{"compound": "tetragonal Y2ZnGa8", "space_group": "No. 123", "method": "r2SCAN", "zz component of the Y electric-field-gradient tensor in its principal axis system [×10²¹ V/m²]": -0.94, "(Vxx − Vyy)/Vzz at the Y site": 0.00, "zz component of the Zn electric-field-gradient tensor in its principal axis system [×10²¹ V/m²]": 0.05, "(Vxx − Vyy)/Vzz at the Zn site": 0.00, "unsigned quadrupole coupling constant (QCC) of Zn [MHz]": 0.159, "highest Zn NQR frequency [MHz]": 0.048}
{"compound": "monoclinic Sc2Mg3Pt4", "space_group": "No. 12", "method": "r2SCAN", "volume [Å³/atom]": 16.9}
{"compound": "cubic Ca6In2ON", "space_group": "No. 225", "method": "r2SCAN", "mean net atomic charge of Ca from Bader analysis [e]": 1.34, "mean net atomic charge of In from Bader analysis [e]": -2.20, "mean net atomic charge of O from Bader analysis [e]": -1.59, "mean net atomic charge of N from Bader analysis [e]": -2.07}
{"compound": "tetragonal MgPdAs", "space_group": "No. 129", "method": "r2SCAN", "L*": 53, "colour parameter a*": 7, "CIE b*": -19, "CIE 1976 a,b chroma": 21}